Ge2O3, Vac_{Ge}^× defect (3-fold site) in a sheet, 30-site supercell, μ_Ge at the Ge-rich limit by LAK (remark: doubtful: it includes the strain energy of another functional's geometry) -> defect formation energy 4.2 eV
Li2NaKS2 in P4mm, Vac_{Li}^× defect, pure-element reservoirs, 24-atom supercell by r2SCAN+D4 -> defect formation energy 3.5 eV